Simulation summary

Within SG4, B2 CoGa (at 3 GPa) is found to have an average DOS within approximately ±0.2 eV of the Fermi level of 0.687 states/eV per atom and an avg. Fermi velocity vF of 2.683 10⁵ m/s.